Computed values

HSE06 on r²SCAN geometries gives an In atom (bonded to 5 O; 2.84 Å from the defect) at interstitial H (charge +1; as a hydroxyl; nearest metals Ga at 2.3 Å, In at 2.8 Å, In at 2.9 Å, In at 3.2 Å and In at 3.3 Å) in reduced-density amorphous InGaZnO₄ (ρ = 5.53 g cm⁻³) (remark: such values missed their lab check, which had only other elements; a learned potential made the glass; the sign means little, as η is near 1) a C_Q (e²qQ/h) of ¹¹⁵In of 118 MHz.